With r2SCAN molecular dynamics, we obtain for one impact of a neutral 15 eV Ar atom on F-passivated 2×1 Si(100) surface with each dimer atom capped by a single F (incident along the normal, aimed at a point 0.1 Å from the highest atom, which is F, on a line that passes 0.11 Å from F 1.5 Å above the top and 0.60 Å from Si at the top, slab at 0 K) (remark: the total energy wasn't well conserved; one trajectory, not a mean) an end-of-run kinetic energy of the non-escaping atoms at t = 535 fs of 3.39 eV, an end-of-run PE gain (after 535 fs) of 6.70 eV and a final energy loss to the surrounding solid through damping after 535 fs of 4.84 eV.